DFT results

HSE06 ΔSCF on r2SCAN+rVV10 geometries gives a surface Al atom (bonded to F and 4 O, and to Br of the adsorbate; 1.8 Å below the adsorbate-free surface's top heavy atom) beside intact adsorbed HBr on amorphous Al2O3 with 7.2 F per nm² (coverage 0.90 per nm²) (remark: its lab check passed, but had no case like this; one small patch, and a learned potential made the glass; the surface is metastable, as it has a lower form; a bond of the surface opens) a core-level Al 2p3/2 binding-energy shift (relative to the substrate's own line) of 0.65 eV. HSE06 ΔSCF on r2SCAN+rVV10 geometries predicts that a surface Al atom (bonded to 3 N, and to Cl of the adsorbate; level with the adsorbate-free surface's top heavy atom; Al-N 1.78 to 1.90 Å, Al-adsorbate Cl 2.36 Å; one of 2 alike) beside intact adsorbed HfCl4 on clean AlN(10-10) (adsorbed at an areal density of 1.08/nm²) (remark: its lab check passed, but had no case like this) has a core-level Al 2p3/2 binding-energy shift (relative to the substrate's own line) of 0.59 eV.